chalcopyrite CdSiP2 by HSE06 with spin-orbit coupling where it matters, averaged at 300 K, over all directions -> direction-averaged hole mass from HSE06 0.45 mₑ [experiment: hole mass 0.7 m_e (chalcopyrite)]
KV2Mo2O8(AsO4) in #2, carriers: holes by HSE06 with spin-orbit coupling where it matters, averaged at 300 K, over all directions (remark: without spin-orbit coupling) -> direction-averaged hole mass from HSE06 11.52 mₑ
AgMgInSe3 in Cm by HSE06 with spin-orbit coupling where it matters, averaged at 300 K, over all directions -> direction-averaged hole mass from HSE06 0.73 mₑ
BiIF2 in P-3m1 by HSE06 with spin-orbit coupling where it matters, averaged at 300 K, over all directions -> direction-averaged hole mass from HSE06 0.92 mₑ
CaAl2Te4 in I422 by HSE06 with spin-orbit coupling where it matters, averaged at 300 K, over all directions -> direction-averaged hole mass from HSE06 0.52 mₑ
MgZnAl2GeTe3 in #7 by HSE06 with spin-orbit coupling where it matters, averaged at 300 K, over all directions -> direction-averaged hole mass from HSE06 0.41 mₑ
Zn4GaAlAs2Se4 in #3, carriers: holes by HSE06 with spin-orbit coupling where it matters, averaged at 300 K, over all directions -> direction-averaged hole mass from HSE06 0.64 mₑ
MgAl4As4Te in #4, carriers: holes by HSE06 with spin-orbit coupling where it matters, averaged at 300 K, over all directions -> direction-averaged hole mass from HSE06 0.62 mₑ
Mg4ZrN4 in #2 by HSE06 with spin-orbit coupling where it matters, averaged at 300 K, over all directions -> direction-averaged hole mass from HSE06 2.59 mₑ
galena (PbS) in Fm-3m by HSE06 with spin-orbit coupling where it matters, averaged at 300 K, over all directions -> direction-averaged hole mass from HSE06 0.10 mₑ [experiment: hole mass 0.1 m_e]
chalcopyrite MgGeP2 by HSE06 with spin-orbit coupling where it matters, averaged at 300 K, over all directions -> direction-averaged hole mass from HSE06 0.45 mₑ
defect chalcopyrite ZnAl2Te4 by HSE06 with spin-orbit coupling where it matters, averaged at 300 K, over all directions -> direction-averaged hole mass from HSE06 0.65 mₑ
CaMg2Te3 in #58 by HSE06 with spin-orbit coupling where it matters, averaged at 300 K, over all directions -> direction-averaged hole mass from HSE06 0.86 mₑ
Mg2BeTe3 in #36, carriers: holes by HSE06 with spin-orbit coupling where it matters, averaged at 300 K, over all directions -> direction-averaged hole mass from HSE06 0.80 mₑ
Ca3Ge4S7 in #146, carriers: holes by HSE06 with spin-orbit coupling where it matters, averaged at 300 K, over all directions -> direction-averaged hole mass from HSE06 0.88 mₑ
chalcopyrite InAlAs2 in I-42d by HSE06 with spin-orbit coupling where it matters, averaged at 300 K, over all directions -> direction-averaged hole mass from HSE06 0.51 mₑ